First-principles data

Task: estimate the r2SCAN result for SrZnGeO4 [No. 82].
Answer: ρ 4.78 g/cm3, ΔE vs. competing phases 56 meV/atom and atomization energy per atom 4.87 eV atom⁻¹

Q: What does r²SCAN+rVV10 give for BeP2O6 [P1]?
A: The ρ is 2.33 g/cm3 and the atomization energy per atom is 5.62 eV atom⁻¹.

Task: estimate the r2SCAN result for AcAgBi2 [No. 129].
Answer: ρ 10.21 g/cm3, ΔE vs. competing phases -17 meV/atom, atomization energy per atom 3.41 eV atom⁻¹ and electronic density of states at the Fermi level N(EF) 0.28 per eV per atom

Q: What does rev-vdW-DF2 give for Zr2S3Cl [No. 156]?
A: The ρ is 3.91 g/cm3, the ΔE vs. competing phases is 95 meV/atom and the electronic density of states at the Fermi level N(EF) is 0.48 per eV per atom.

Q: What does r2SCAN give for LuHf2Rh2Sb3 [P3m1]?
A: The ρ is 10.14 g/cm3 and the atomization energy per atom is 5.46 eV atom⁻¹.

Task: estimate the r²SCAN+rVV10 result for Li2Zn2In3P5 [No. 119].
Answer: ρ 4.37 g/cm3 and atomization energy per atom 3.15 eV atom⁻¹

Task: estimate the r²SCAN+rVV10 result for Tl4SeCl2 [I-42d].
Answer: ρ 7.64 g/cm3, ΔE vs. competing phases 34 meV/atom and atomization energy per atom 2.95 eV atom⁻¹

Task: estimate the optB86b-vdW result for PbBi2Te2Se2 [No. 166].
Answer: ρ 7.77 g/cm3 and ΔE vs. competing phases -3 meV/atom